Mn2B (dimanganese boride) (#140), -1% biaxial strain in the (100) plane | MACE-MPA-0 (machine-learned potential) | lowest optical phonon at the zone centre (negative if imaginary): 163.9 cm⁻¹
TiGeSi2O8 (#71), -0.8% biaxial strain in the (001) plane | DFT (r2SCAN) | lowest optical phonon at the zone centre (negative if imaginary): 127.8 cm⁻¹ | mean electronic relative permittivity: 4.348 | long-wavelength refractive index (mean over directions): 2.085
ZnYSn2 (#139) | PET-OMat-S (machine-learned potential) | lowest optical phonon at the zone centre (negative if imaginary): 51.19 cm⁻¹
Cd2Zn3Se5 (I-4m2) | DFT (PBEsol) | lowest optical phonon at the zone centre (negative if imaginary): 37.58 cm⁻¹ | mean lattice thermal conductivity at 300 K: 6.188 W/(m K) | lattice thermal conductivity across the c axis at 300 K: 6.848 W/(m K) | mean lattice thermal conductivity at 300 K with a single isotope of each element: 6.322 W/(m K)
Ag2Ga2S3Se (#5) | GAM | lowest optical phonon at the zone centre (negative if imaginary): 39.81 cm⁻¹
Al3B2As5 (#44) | DFT (PBEsol) | lowest optical phonon at the zone centre (negative if imaginary): 69.41 cm⁻¹ | mean lattice thermal conductivity at 300 K: 32.30 W/(m K) | mean lattice thermal conductivity at 300 K with a single isotope of each element: 32.49 W/(m K)
TiSnO4 (#119), +3% biaxial strain in the (001) plane | DFT (PBEsol) | lowest optical phonon at the zone centre (negative if imaginary): -105.7 cm⁻¹
V3Mo2Ru (#123) | PET-OMAD-S (machine-learned potential) | lowest optical phonon at the zone centre (negative if imaginary): 99.49 cm⁻¹
Pt3Pd5 (#166) | DFT (PBEsol) | lowest optical phonon at the zone centre (negative if imaginary): 99.60 cm⁻¹ | resistivity from phonons at 300 K (in the basal plane): 9.405 μΩ cm | resistivity from phonons at 300 K (along c): 9.636 μΩ cm | electron-phonon coupling constant λ: 0.360 | electrons' mean free path at 300 K: 6.362 nm
LuTaN2O (#42) | MACE-MPA-0 (machine-learned potential) | lowest optical phonon at the zone centre (negative if imaginary): 47.38 cm⁻¹
Rb3BAs2 (C2/c), at 1.5 GPa | PBEsol0 | lowest optical phonon at the zone centre (negative if imaginary): 47.80 cm⁻¹
IrBiS (P213) | DFT (r2SCAN) | lowest optical phonon at the zone centre (negative if imaginary): 85.16 cm⁻¹ | mean lattice thermal conductivity at 300 K: 15.54 W/(m K) | mean lattice thermal conductivity at 300 K with a single isotope of each element: 15.63 W/(m K)
YTlSe2 (P63/mmc) | DFT (r2SCAN) | lowest optical phonon at the zone centre (negative if imaginary): 33.33 cm⁻¹ | mean electronic relative permittivity: 7.210 | long-wavelength refractive index (mean over directions): 2.685 | birefringence (extraordinary less ordinary index): 0.142
Ta2O5 (tantalum(V) oxide) (#12), at 9 GPa | DFT (r2SCAN) | lowest optical phonon at the zone centre (negative if imaginary): -141.6 cm⁻¹ | mean electronic relative permittivity: 4.897 | long-wavelength refractive index (mean over directions): 2.213; vs lab value: Ta2O5 (phase not stated) at ambient pressure: electronic permittivity = 4.84 (from refractive index squared), refractive index = 2.27 (at 488 nm)
Rh2AuGe (P4/mmm), on the lattice of Rh2CuGe | hybrid DFT (HSE06) | lowest optical phonon at the zone centre (negative if imaginary): 50.38 cm⁻¹
Cs4AuBr3 (Cmmm) | DFT (r2SCAN) | lowest optical phonon at the zone centre (negative if imaginary): 21.76 cm⁻¹